Computed values

compound, symmetry, system, method, remark, formation energy [eV]
In3Sb2As, P21, "neutral As vacancy, 24-atom cell, from the pure elements", PBE, -, 2.15
CsCl-type RuAl, -, "neutral vacant Al site (Va_Al), 32-atom cell, Ru-rich growth conditions", r2SCAN, -, 3.28
SrZn2Sb2, #164, "neutral Sr on the Zn site (Sr_Zn), 30 atoms per supercell, pure elements as reference", PET-OMAD-S (machine-learned potential), -, -0.22
W3MoS4Se4, #1, "neutral vacant Se site (Va_Se) (site 4 of 4), 24 atoms per supercell, pure elements as reference", PBE+D3(BJ), -, 2.94
SnPbSe2, #123, "neutral Pb on the Se site (Pb_Se) (next to 4 Pb and 2 Sn), 32 atoms per supercell, pure elements as reference", MACE-MPA-0 (machine-learned potential), -, 2.21
Al2PAs, Cm, "neutral P vacancy (site 3 of 3), 36-atom cell, from the pure elements", PW91, doubtful: it includes the strain energy of another functional's geometry, 3.96
TiMoRh3Co3, #99, "neutral vacant Mo site (Va_Mo), 32 atoms per supercell, pure elements as reference", r2SCAN, doubtful: it includes the strain energy of another functional's geometry, 1.47
Cu2InGaS4, #82, "neutral Ga on the In site (Ga_In), 32 atoms per supercell, pure elements as reference", PET-OMAD-S+D3(BJ) (machine-learned potential), -, -0.40
NbWAlC, #187, "neutral Nb on the W site (Nb_W), 32 atoms per supercell, pure elements as reference", PET-MAD-S 1.6 (machine-learned potential), -, -1.29
tetragonal WSi2, I4/mmm, "neutral Si-on-W antisite, 27-atom cell, Si-rich", PBEsol, -, 3.19
PdSe2, #205, "neutral Pd on the Se site (Pd_Se), 24-atom cell, Pd-rich growth conditions", revPBE, doubtful: it includes the strain energy of another functional's geometry, 0.32
LiMg6MnO8, #123, "neutral vacant O site (Va_O) (next to 4 Mg and 2 Mn), 32 atoms per supercell, pure elements as reference", PBE, doubtful: it includes the strain energy of another functional's geometry, 4.87
In3Ga2P2As3, #160, "neutral P on the Ga site (P_Ga) (next to 4 As), 30 atoms per supercell, pure elements as reference", r2SCAN, -, 2.65
cubic Ag2O, #224, "neutral H at an interstitial site (H_i), 24-atom cell, O-rich growth conditions", MACE-MPA-0 (machine-learned potential), -, -0.27
SnSi5C6, #156, "neutral vacant C site (Va_C) (site 3 of 6), 48 atoms per supercell, pure elements as reference", PBE+D3, doubtful: it includes the strain energy of another functional's geometry, -0.16
Al3As2Sb, #44, "neutral vacant Sb site (Va_Sb), 30 atoms per supercell, pure elements as reference", LDA, -, 3.28